Computed values

[DFT (LDA)] Rb2CaSnCl5Br (space group Amm2): hole mass (harmonic mean over directions) = 0.481 m_e, highest zone-centre vibration of the computed cell = 287.1 cm⁻¹
[DFT-PBEsol] HfTi2SiO8 (space group #6): hole mass (harmonic mean over directions) = 1.853 m_e
[DFT (LDA)] low quartz (silica) (remark: doubtful): hole mass (harmonic mean over directions) = 3.276 m_e
[DFT-r2SCAN] Ba3SrAl2Nb2O12 (space group #107) (remark: doubtful): hole mass (harmonic mean over directions) = 1.501 m_e
[PBE+D3(BJ)] AlIn2GaTeSe3 (space group Cm): hole mass (harmonic mean over directions) = 0.210 m_e, shear modulus (Hill average) = 16.55 GPa, Young's modulus (Hill average) = 41.36 GPa, highest zone-centre vibration of the computed cell = 352.6 cm⁻¹, energy of mixing from In3GaTeSe3 and Al3GaTeSe3 in the Cm structure = 12.04 meV/atom
[DFT-r2SCAN] GaAl3InSb5 (space group #8): hole mass (harmonic mean over directions) = 0.159 m_e, energy of mixing from GaAl4Sb5 and GaIn4Sb5 in the Imm2 structure = 3.545 meV/atom
[PBE+D3(BJ)] Cd4TeSSe2 (space group #8): hole mass (harmonic mean over directions) = 0.168 m_e
[PBE+D3(BJ)] InTe (space group P-6m2), sheet, 1 layer: hole mass (harmonic mean over directions) = 3.101 m_e